1. gas-phase ion-pair formation e⁻ + Se(NEtMe)2 → Se(NEtMe)⁻ + NEtMe⁺ (rearranged) + e⁻: r2SCAN-D4//ωB97X-D3(BJ) (remark: not checked against measurements) thermochemical threshold energy at 0 K 5.49 eV
2. OH-terminated α-cristobalite SiO2(101) bearing 4.9 single Si–OH groups per square nanometer, surface O atom (bonded to H and Si, and to Mg of the adsorbate; donating an H bond to O; 0.1 Å below the adsorbate-free surface's top heavy atom) beside intact adsorbed bis(N,N'-diisopropylacetamidinato)magnesium, θ = 0.61 nm⁻²: r2SCAN ΔSCF on r2SCAN+rVV10 geometries (remark: its lab check passed, but had no case like this; at best metastable, as a reacted form is lower) core-level O 1s binding energy (from the vacuum level of the adsorbate-free surface, calibrated to one measured line) 538.66 eV, core-level O 1s binding-energy shift (relative to the substrate's own line) 0.68 eV, initial-state part of the O 1s shift (relative to the substrate's own line) 0.62 eV, final-state (screening) part of the O 1s shift (relative to the substrate's own line) 0.06 eV
3. amorphous In-Ga-Zn-O (In:Ga:Zn = 2:1:3), O atom (bonded to 2 In and 1 Ga at 1.90 to 2.10 Å), quenched sample no. 6, free of defects: LAK on r2SCAN geometries (remark: such values missed their lab check; a learned potential made the glass) quadrupole coupling C_Q of ¹⁷O 4.89 MHz
4. 6-cation-layer rutile (P42/mnm) SnO2(100) slab in vacuum, 2×1 lateral cell, per face 1 × 3 O taken out and 1 × 2 N put in their place, per 30 Å² cell: r2SCAN+rVV10 (remark: not checked against measurements; the k-mesh can miss a band edge) electron affinity (from the bulk band edge, mean of both faces) 5.17 eV
5. α-quartz GeO2, chlorine interstitial migration, path: the lowest for long-range travel along one line, charge +1: r2SCAN meta-GGA (remark: not checked against measurements) migration barrier 0.98 eV, migration volume (positive if pressure raises the barrier) 10.5 Å³, slope of the migration barrier with tensile biaxial strain in the (001) plane -47 meV/%, slope of the migration barrier with tensile strain under uniaxial stress along [100] (minimum over orientations) -54 meV/%, slope of the migration barrier with tensile strain under uniaxial stress along [100] (maximum over orientations) 10 meV/%
6. bare TiN(100), Si atom (bonded to 3 H and Cl, and to N of the surface) of intact adsorbed SiH3Cl, coverage 0.86 per nm²: r2SCAN ΔSCF on r2SCAN+rVV10 geometries (remark: not checked against measurements; at best metastable, as a reacted form is lower) core-level Si 2p3/2 binding-energy shift (relative to Si bonded to 3 H and Cl in gaseous SiH3Cl, after adding the adsorbate-free surface's work function) -3.28 eV, initial-state part of the Si 2p3/2 shift (relative to Si bonded to 3 H and Cl in gaseous SiH3Cl, after adding the adsorbate-free surface's work function) -0.39 eV, final-state (screening) part of the Si 2p3/2 shift (relative to Si bonded to 3 H and Cl in gaseous SiH3Cl, after adding the adsorbate-free surface's work function) -2.89 eV
7. GaP (110) surface, no adsorbates, etch step CHF3(g) → CHF2 (on 1 P) + F (on 1 Ga) (CHF3 breaking its C-F bond), periodic surface cell, 1.25 nm² in area: transition-state theory on r2SCAN+rVV10 (remark: not checked against measurements) log10 of the rate of crossing the barrier in s⁻¹ (from the gas at 1 Torr, per free site, 25 °C) -13.4, log10 of the rate of crossing the barrier in s⁻¹ (from the gas at 1 Torr, per free site, 250 °C) -7.0, log10 of the rate of crossing the barrier in s⁻¹ (from the gas at 1 Torr, per free site, 600 °C) -3.3, log10 of the rate constant of crossing the barrier in s⁻¹ (from the adsorbed state, 25 °C) -8.0, log10 of the rate constant of crossing the barrier in s⁻¹ (from the adsorbed state, 250 °C) 0.3, log10 of the rate constant of crossing the barrier in s⁻¹ (from the adsorbed state, 600 °C) 4.8
8. SiO2 on the polar faces of GaN, N atom (bonded to 1 Si at 1.77 Å and 3 Ga at 1.93 to 2.00 Å; bonded to the added Si; 1.6 Å into the GaN from the interface at the Ga face (0001) of GaN) at a Ga dangling bond (backed by three N) with Si in place of the Ga (charge +1; spin moment 1 μB; 0.9 Å into the GaN from the interface at the Ga face (0001) of GaN) in a stack: PBEsol ΔSCF on HSE06 geometries (remark: atoms' shifts narrowly missed their lab check; one small model of the interface; the mean of any spin-split line) core-level N 1s binding-energy shift (relative to the mean line inside the GaN without the defect) 0.56 eV